Simulation summary

Q: What does r2SCAN+rVV10 give for MnAsSe4 (#12)?
A: The magnetic moment is 0.40 μB per atom.

Task: estimate the DFT (r2SCAN) result for Na3SbS3 (#198).
Answer: vibrational free energy (50 K) 28 meV/atom, vibrational free energy (100 K) 24 meV/atom, vibrational free energy (200 K) 2 meV/atom, vibrational free energy (298 K) -31 meV/atom, vibrational free energy (600 K) -173 meV/atom and vibrational free energy (1000 K) -422 meV/atom

Task: estimate the DFT (r2SCAN) result for Ba3GdRe2O9 (#194).
Answer: vibrational free energy (50 K) 49 meV/atom, vibrational free energy (100 K) 46 meV/atom, vibrational free energy (200 K) 31 meV/atom, vibrational free energy (298 K) 7 meV/atom, vibrational free energy (600 K) -105 meV/atom and vibrational free energy (1000 K) -311 meV/atom

Task: estimate the DFT (r2SCAN) result for Na4Ag3Cl8 (C2/m) (remark: has imaginary modes; may be too low, without LO-TO splitting).
Answer: highest phonon frequency 258 cm-1